RbAlIn2I6 (R3) by HSE06 hybrid DFT → calculated Eg (direct) 2.569 eV